Computed values

Compound; Symmetry; System; Theory; Formation energy from the elements [eV/atom]
Hf4B2N3; P-3m1; -; r²SCAN; -1.60
LiGa2SnSb; P-4m2; -; r²SCAN; -0.26
HfB2O5; I4_1/amd; -; r²SCAN; -2.95
Os2TiAl; Fm-3m; -; r²SCAN; -0.66
Li2PbSnBi6; R3m; -; r2SCAN+rVV10; -0.12
ScSbO3; R3m; -; r2SCAN+rVV10; -2.61
MgSnTeO6; P4_2nm; -; r²SCAN; -1.83
NH4GeBO4; Pna21; -; r²SCAN; -1.37
Te8S; C2; -; HSE; 0.02
CsPbH3; R3m; -; r²SCAN; -0.07
Ba6AuIn7O16; I-42d; -; r²SCAN; -2.11
Be9Sb2SiTe8; Pmm2; -; r2SCAN+rVV10; -0.31
Lu2CrTh3O12; P-42m; -; r²SCAN; -3.58
YHfTaB6; P6mm; -; r²SCAN; -0.87
BaNb2O6; R3m; -; r2SCAN+rVV10; -3.10
LiAg3Sc4S8; R-3m; -; r2SCAN+rVV10; -1.56
Mg4In3H2; I4/mmm; -; GGA-PBEsol; -0.13
Rb2SnCl2F2; Pnma; -; r2SCAN+rVV10; -2.35
YZr3Rh3PtSb4; R3m; -; r²SCAN; -1.17
YInTe2; R-3m; -; r2SCAN+rVV10; -1.14
TiNb3V7Mo; P3m1; -; r²SCAN; -0.07
ScTaNb4S18; Pm; -; vdW-DF-cx; -0.96
Sc3Re2Ge3; P6_3/mcm; -; r²SCAN; -0.56
RhIrSe3; R-3; no spin; r2SCAN+rVV10; -0.42
BiAlTeO6; P312; -; r²SCAN; -1.83
Pb3MoO6; C2/c; -; HSE; -1.47
Zn3Sn2P4Te; Cmc21; -; r2SCAN+rVV10; -0.30
MgAlIrS4; Imma; -; r²SCAN; -1.04
HfBeGe; P6_3/mmc; -; r2SCAN+rVV10; -0.60
MgMn4S5; R-3m; -; r²SCAN; -1.19
Rb16Th8Se25; P1; -; r2SCAN+rVV10; -1.77
Li4Cu2Te3; P-3m1; -; r2SCAN+D4; -0.73